Simulation summary

Task: estimate the GW (G₀W₀@PBE) result for 2H-SiC (space group P63mc).
Answer: computed band gap 3.1 eV
As measured, SiC (P63mc) has a band gap of 3.2 eV (2H).

Q: What does DFT-r2SCAN give for Na2ClF (space group P4/mmm, #123) (remark: doubtful: it includes the strain energy of another functional's geometry)?
A: The energy of mixing from NaCl and NaF in the Fm-3m structure is 148.3 meV/atom.

Q: What does PET-OMat-S (machine-learned potential) give for HfSiC2 (space group P3m1, #156) (+2% uniaxial deformation along [1-100])?
A: The energy relative to the unstrained cell is 2.831 meV/atom and the uniaxial stress, positive in tension is 3.494 GPa.

Q: What does DFT-r2SCAN give for CoCuAl3 (space group P3m1, #156)?
A: The elastic constant C33 is 301.7 GPa, the elastic constant C44 is 91.02 GPa, the Drude plasma energy (mean over directions) is 4.749 eV, the Drude plasma energy (in the basal plane) is 5.148 eV, the Drude plasma energy (along c) is 3.830 eV and the resistivity times mean free path, ρλ (mean over directions) is 15.50 10⁻¹⁶ Ω m².

Task: estimate the BLYP result for HfTiN (space group Pmn21).
Answer: formation energy -1.3 eV/atom

Task: estimate the rev-vdW-DF2 result for Ru2Ir (space group P-3m1, #164).
Answer: resistivity times mean free path, ρλ (in the basal plane) 3.759 10⁻¹⁶ Ω m² and resistivity times mean free path, ρλ (along c) 5.971 10⁻¹⁶ Ω m²

Q: What does DFT-PBEsol give for YRh3Al (space group Pm-3m)?
A: The density of states within about 0.2 eV of the Fermi level is 0.902 states/eV per atom, the shear modulus (Hill average) is 38.97 GPa, the Young's modulus (Hill average) is 106.6 GPa, the elastic constant C11 is 304.8 GPa, the elastic constant C12 is 49.48 GPa and the elastic constant C44 is 12.42 GPa.

Q: What does PET-MAD-S 1.6 (machine-learned potential) give for ZrSiC2 (space group P3m1)?
A: The shear modulus (Hill average) is 79.30 GPa, the Young's modulus (Hill average) is 204.2 GPa, the elastic constant C11 is 267.8 GPa, the elastic constant C12 is 90.91 GPa, the elastic constant C13 is 116.0 GPa and the elastic constant C33 is 259.8 GPa.

Task: estimate the DFT (LDA) result for zinc-blende ZnO (-1% uniaxial deformation along [001]).
Answer: computed smallest direct gap 0.672 eV
Experiment gives unstrained ZnO (zinc blende, F-43m) a band gap of 3.27 eV.

Q: What does DFT-PBEsol give for hcp elemental lithium?
A: The resistivity from phonons at 300 K (in the basal plane) is 10.25 μΩ cm, the resistivity from phonons at 300 K (along c) is 9.661 μΩ cm, the electron-phonon coupling constant λ is 0.374 and the electrons' mean free path at 300 K is 10.42 nm.
Experiment gives Li (Im-3m) a resistivity of 8.55 μΩ cm (273 K, conductivity). Experiment gives Li (phase not stated) an electron–phonon coupling constant of 0.41 (empirical, from tunnelling, Tc and specific heat).

Task: estimate the DFT-PBEsol result for L12 PtCu3 (12 GPa).
Answer: volume 12 Å³/atom

Task: estimate the DFT-PBEsol result for NaTaN2 (space group R-3m, #166) (-2.4% (11-20) biaxial strain).
Answer: volume 11 Å³/atom